First-principles data

| formula | functional | shortest bond from adsorbate Rh to surface Rh [Å] | shortest bond from adsorbate C to surface Rh [Å] | longest Rh-C bond length within the adsorbate [Å] | longest C-C bond length within the adsorbate [Å] |
|---|---|---|---|---|---|
| Rh(CH2CHCHCH)Cp adsorbed on Rh(111) | rev-vdW-DF2 | 2.59 | 2.13 | 2.27 | 1.47 |